Formula	Space group	Theory	Permittivity at 633 nm (ε1)	Permittivity at 633 nm (ε2)
Y3RhPt2ZnSn2	Amm2	r²SCAN	7.4	17
Ba$_3$Si$_4$Zn$_4$	Immm	r²SCAN	13	17
BaGa$_2$Zn$_4$	Cmmm	r²SCAN	-1.7	33
Ca4CuIn12	Im-3m	r²SCAN	-24	18
CuGa$_6$Pd	C2/m	r²SCAN	-13	31
InLa$_2$Ni$_4$Si$_3$	P$\bar{4}$m2	r²SCAN	-1.2	14
AlCuGaTa	Pmmm	r²SCAN	7.3	17
ZrNiAu	I4mm	r²SCAN	18	19